r²SCAN with HSE06 band edges gives Li_In in ZnInGaO4 (IGZO) in R3m (in the growth that favours it most, with chemical potentials relative to the elements of -2.91 eV for Li and -2.98 eV for In) (remark: not checked against measurements) an E_form at the VBM (q = +1) of 3.59 eV, an E_form at the VBM (q = -2) of 6.40 eV and a formation energy (E_F = E_g/2) of 3.38 eV.
r²SCAN with HSE06 band edges predicts that Ru on Al's site in zinc-blende AlP in F-43m (in the growth that favours it most, with chemical potentials relative to the elements of -0.7 eV for Ru and -0.81 eV for Al) (remark: not checked against measurements) has an E_form at the VBM (q = +1) of 1.33 eV, an E_form at the VBM (q = 0) of 2.59 eV, an E_form at the VBM (q = -1) of 4.53 eV, an E_form at the VBM (q = -2) of 7.17 eV and a formation energy (E_F = E_g/2) of 2.47 eV.
r²SCAN with HSE06 band edges predicts that Au on Ga's site in CuAu-ordered GaAlAs2 in P-4m2 (an ordered alloy, in the growth that favours it most, with chemical potentials relative to the elements of 0 eV for Au and -0.83 eV for Ga) (remark: not checked against measurements) has an E_form at the VBM (q = 0) of 1.73 eV, an E_form at the VBM (q = -1) of 2.34 eV, an E_form at the VBM (q = -2) of 3.39 eV and a formation energy (E_F = E_g/2) of 1.42 eV.
r²SCAN+rVV10 with HSE06 band edges gives Sn_W in 2H-tungsten(IV) selenide (in the growth that favours it most, with chemical potentials relative to the elements of -0.58 eV for Sn and -1.09 eV for W) (remark: the defect may not keep this charge in a larger cell; not checked against measurements) an E_form at the VBM (q = +2) of 4.01 eV.